Formula; Case; Functional; Calculated band-gap energy [eV]
B32 LiZn (1 1 1); 17.8-Å-thick slab; PBE; 0.0